{"formula": "VAlZn4O8", "sg": "P2/m, #10", "case": "+1.6% axial strain in the [001] direction", "xc": "PBE", "mean atomic volume [Å³/atom]": 10.6}